DFT results

ZrO₂ [P4₂/nmc, #137], Ni_Zr center
functional: r2SCAN with HSE06 band edges
remark: less sure for a partly filled d or f shell; an unsure finite-size correction; a charge may not be stable; the host's gap may be too narrow; this method missed its lab check
transition level (6+/5+) above Ev: 0.69 eV
transition level (6+/5+) below Ec: 5.02 eV